Q: What does r2SCAN give for hexagonal NdCuGe (P6$_{3}$/mmc, hexagonal)?
A: The theoretical density is 7.47 g/cc, the E$_{hull}$ (compound itself excluded from the hull) is -66 meV atom⁻¹ and the density of states at the Fermi energy is 0.31 per eV per atom.

Task: estimate the r2SCAN+rVV10 result for orthorhombic AgAlS$_{2}$ (Pmc2$_{1}$, orthorhombic).
Answer: theoretical density 3.94 g/cc and crystal binding energy relative to isolated atoms 4.15 eV atom⁻¹
In experiments on AgAlS2 (chalcopyrite, I-42d), the density is 3.94 g/cm³.

Task: estimate the r2SCAN result for monoclinic Cu$_{2}$SiSe$_{3}$ (Cc, monoclinic).
Answer: theoretical density 5.26 g/cc, E$_{hull}$ (compound itself excluded from the hull) 18 meV atom⁻¹ and crystal binding energy relative to isolated atoms 3.70 eV atom⁻¹
Experimentally, it has a density of 5.237 g/cm³ (β, monoclinic, X-ray density).

Task: estimate the r2SCAN result for triclinic Na$_{3}$Ru$_{4}$O$_{12}$ (P1, triclinic).
Answer: theoretical density 4.46 g/cc, E$_{hull}$ (compound itself excluded from the hull) 27 meV atom⁻¹ and crystal binding energy relative to isolated atoms 4.57 eV atom⁻¹

Task: estimate the r2SCAN+U result for perovskite LaVO$_{3}$ (Pnma, orthorhombic).
Answer: theoretical density 6.49 g/cc and E$_{hull}$ (compound itself excluded from the hull) -61 meV atom⁻¹

Q: What does r2SCAN+U+rVV10 give for triclinic CuSeO$_{4}$ (P-1, triclinic)?
A: The theoretical density is 4.78 g/cc and the E$_{hull}$ (compound itself excluded from the hull) is 35 meV atom⁻¹.

Q: What does r2SCAN+rVV10 give for orthorhombic TiSn$_{2}$O$_{6}$ (Pbcn, orthorhombic)?
A: The theoretical density is 6.27 g/cc, the E$_{hull}$ (compound itself excluded from the hull) is 15 meV atom⁻¹ and the crystal binding energy relative to isolated atoms is 5.63 eV atom⁻¹.

Q: What does r2SCAN+rVV10 give for K2CuVTe4 (Fddd)?
A: The theoretical density is 4.49 g/cc, the E$_{hull}$ (compound itself excluded from the hull) is 31 meV atom⁻¹ and the crystal binding energy relative to isolated atoms is 3.30 eV atom⁻¹.

Q: What does r2SCAN give for triclinic BeInAl$_{2}$AsSe$_{3}$S (P1, triclinic)?
A: The theoretical density is 4.12 g/cc, the E$_{hull}$ (compound itself excluded from the hull) is 49 meV atom⁻¹ and the crystal binding energy relative to isolated atoms is 3.84 eV atom⁻¹.

Task: estimate the r2SCAN result for C40 TaSi$_{2}$.
Answer: theoretical density 9.11 g/cc, E$_{hull}$ (compound itself excluded from the hull) -104 meV atom⁻¹, crystal binding energy relative to isolated atoms 6.22 eV atom⁻¹ and density of states at the Fermi energy 0.31 per eV per atom
As measured, TaSi2 (P6422) has a density of 9.1 g/cm³ (C40).

Task: estimate the r2SCAN result for hexagonal HfAl$_{2}$ (P6$_{3}$/mmc, hexagonal) (spin-paired calculation).
Answer: theoretical density 7.55 g/cc, crystal binding energy relative to isolated atoms 5.06 eV atom⁻¹ and density of states at the Fermi energy 0.235 per eV per atom

Task: estimate the r2SCAN result for rhombohedral Cu$_{4}$Ti$_{3}$O$_{8}$ (R-3m, rhombohedral).
Answer: theoretical density 4.96 g/cc and crystal binding energy relative to isolated atoms 5.58 eV atom⁻¹